Cu [Fm-3m] | r2SCAN+D3(BJ) | density of states within about 0.2 eV of the Fermi energy 0.291 states/eV per atom | average vF 11.39 10⁵ m/s
ordered HgS0.5Te0.5 [P3m1], (11-20) surface plane, 8.8 Å film | LDA | ionization potential (IP) 5.51 eV
fluorite-type NiSi2, (111) surface plane, 12.4 Å film | r²SCAN | surface energy σ 1.11 J/m²
Mn2FeNi [P4/mmm] | LDA (remark: without LO-TO splitting) | highest-frequency Γ mode without LO–TO splitting 303 1/cm
GeS [R3m] | LDA | calculated VBM–CBM gap 0.49 eV [experimental value: GeS (B16, Pnma): band gap 1.77 eV]
ordered WS1.5Se0.5 [P3m1], Se-site P, 1 in 4 | PBE+D3(BJ) | ΔE_sub 1.22 eV
WMoS2Se2 [Cm], sheet, 1 layer | HSE06@PBE (remark: doubtful) | ionization potential (IP) 5.34 eV
PtNiGeSi [P21/m], (010) surface, 3.6 Å film | PBE | average nearest-neighbor distance ⟨dNN⟩ 2.295 angstrom | z_max − z_min of the slab's atomic positions 3.202 angstrom | minimum atomic pair distance r_min 2.214 angstrom
Sn2SSe2Te [Pm], sheet, 1 layer | r2SCAN+D3(BJ) (remark: doubtful) | conduction band minimum below the vacuum level 5.47 eV
δ-WN [P-6m2], (11-20) surface, 10.0 Å film | PBE | density of states within about 0.2 eV of the Fermi energy 0.496 states/eV per atom
rhombohedral K2Sn2O3 [R-3m] | SCAN | enthalpy of formation -1.62 eV atom⁻¹
wurtzite GaN [P63mc], (11-20) surface, 11.1 Å film | PBE0@PBE | conduction band minimum below the vacuum level 3.32 eV [experimental value: GaN (P63mc): electron affinity 4.06 eV (approximate)]
MoSeTe [P-6m2], As substituting for Se, 1 in 8 | HSEsol | calculated HOMO-LUMO gap 0.000 eV
BiSbTe3 [P21/m] | HSEsol | calculated direct band gap 0.297 eV
NbWS2Se2 [P3m1] | PBE+D3(BJ) | cell parameter a 3.285 angstrom | unit-cell edge length c 12.35 angstrom
Ga2SeS [P3m1], sheet, 1 layer | revPBE+D3 | calculated direct band gap 2.553 eV
BiSbSeTe2 [C2/m] | PBE+rVV10L (remark: doubtful: it includes the strain energy of another functional's geometry) | enthalpy of formation -0.24 eV atom⁻¹
ordered AlP0.75As0.25 [Cm], neutral As antisite on the Al site (site 1 of 4), 48-atom cell, from the pure elements | PBE | defect formation enthalpy ΔHf 2.48 eV
Cd2Hg3SeTe4 [Imm2], (100) surface plane, 9.1 Å film | LAK | calculated VBM–CBM gap 1.21 eV
Cd3TeSSe [Cm] | PBE+D3(BJ) | mean atomic volume 29.7 Å³/atom
Pb2SnGeCl8 [Pm] | PBE (remark: doubtful: the cell and its end members may not have kept one structure) | energy of mixing ΔE_mix (reference states: PbSnCl4 and PbGeCl4, both in space group Pmn21) 4.731 meV/atom
Sr2Sc2CAs2 [P-6m2], neutral vacant Sr site, 28-atom cell, from the pure elements | PBEsol | defect formation enthalpy ΔHf 2.34 eV
NaSn2 [Fmmm], (100) surface plane, 11.6 Å film | PBEsol | average nearest-neighbor distance ⟨dNN⟩ 3.099 angstrom | z_max − z_min of the slab's atomic positions 9.500 angstrom | minimum atomic pair distance r_min 2.956 angstrom
WS2, neutral vacant W site in a sheet, 36-atom cell | PBEsol | ionization potential (IP) 5.57 eV
Ge3N4 [P31c], neutral vacant N site (site 3 of 4), 28-atom cell | PBE | mean outward relaxation of the nearest neighbours around the defect -0.084 angstrom | maximum change in position of a host atom 0.088 angstrom
alpha-Si3N4 [P31c], neutral N vacancy (site 3 of 4), 28-atom cell, N-rich | LDA (remark: doubtful) | defect formation enthalpy ΔHf 5.87 eV
RbBr [P4/mmm], neutral Rb interstitial, under +1% of biaxial strain in the (001) plane, 32-atom cell | LDA | maximum change in position of a host atom 1.057 angstrom
TaWN2 [Pmm2], neutral H interstitial defect, 32-atom cell, from the pure elements | r²SCAN | defect formation enthalpy ΔHf 1.84 eV
Sn3SeTe2 [P-3m1] | PBEsol | cell parameter a 4.356 angstrom | unit-cell edge length c 10.67 angstrom
WMoTe4 [P21/m], neutral Te vacancy (site 4 of 4), 24-atom cell, from the pure elements | r2SCAN+D3(BJ) (remark: doubtful: it includes the strain energy of another functional's geometry) | defect formation enthalpy ΔHf 2.05 eV
ordered Mg0.5Zn0.5O [C2], neutral vacant O site (next to 2 Mg and 2 Zn), 36-atom cell, from the pure elements | PBEsol+D3(BJ) (remark: doubtful: it includes the strain energy of another functional's geometry) | defect formation enthalpy ΔHf 5.17 eV
antifluorite Li2O, neutral vacant O site, 48-atom cell | PBE0 | calculated HOMO-LUMO gap 3.951 eV